First-principles data

We ran ωB97M-V//ωB97X-D3(BJ) on gaseous GeMe(OMe)3 (name: trimethoxy(methyl)germane) (remark: not checked against measurements; the ion is at best metastable) and found that its adiabatic electron affinity is -0.40 eV and its anion vertical detachment energy is 1.74 eV.
We ran ωB97M-V//ωB97X-D3(BJ) on gaseous RuCpCl (name: chloro(cyclopentadienyl)ruthenium) (remark: not checked against measurements; a ground state's spin is unsure) and found that its adiabatic electron affinity is 0.87 eV and its anion vertical detachment energy is 0.95 eV.
When gaseous CrO(OH) (name: hydroxooxochromium) is calculated with B2GP-PLYP-D3(BJ)//ωB97X-D3(BJ) (remark: not checked against measurements), the adiabatic electron affinity is 1.11 eV.
We ran ωB97M-V//ωB97X-D3(BJ) on gaseous SiHPh (name: hydrido(phenyl)silicon) (remark: not checked against measurements) and found that its adiabatic electron affinity is 1.01 eV.
We ran r2SCAN-D4//ωB97X-D3(BJ) on gaseous SiMe(OEt) (name: ethoxo(methyl)silicon) (remark: not checked against measurements; more diffuse functions might bind the anion more; the ion is at best metastable) and found that its adiabatic electron affinity is 0.30 eV and its anion vertical detachment energy is 0.42 eV.
When gaseous SiMe2(CF3) (name: dimethyl(trifluoromethyl)silicon) is calculated with CCSD(T)//ωB97X-D3(BJ), the adiabatic electron affinity is 1.79 eV.
We ran r2SCAN-D4//ωB97X-D3(BJ) on gaseous H2O2 (name: hydrogen peroxide) (remark: not checked against measurements) and found that its adiabatic electron affinity (the anion is rearranged) is 1.24 eV and its anion vertical detachment energy (the anion is rearranged) is 2.92 eV.
We ran CCSD(T)//ωB97X-D3(BJ) on gaseous BFBr2 (name: dibromofluoroborane) (remark: not checked against measurements) and found that its adiabatic electron affinity is 0.50 eV and its anion vertical detachment energy is 1.92 eV.
We ran ωB97M-V//ωB97X-D3(BJ) on gaseous AlMe2(NHtBu) (name: (tert-butylamido)dimethylaluminium) (remark: not checked against measurements; the ion is at best metastable) and found that its adiabatic electron affinity is -0.35 eV and its anion vertical detachment energy is 0.35 eV.
When gaseous CH3OO (name: methylperoxyl radical) is calculated with B2GP-PLYP-D3(BJ)//ωB97X-D3(BJ), the adiabatic electron affinity is 1.07 eV.
When gaseous BO2 (name: boron dioxide) is calculated with B2GP-PLYP-D3(BJ)//ωB97X-D3(BJ), the adiabatic electron affinity is 4.48 eV.
When gaseous OEt (name: ethoxyl radical) is calculated with B2GP-PLYP-D3(BJ)//ωB97X-D3(BJ) (remark: a structure keeps a stray imaginary mode), the adiabatic electron affinity is 1.61 eV.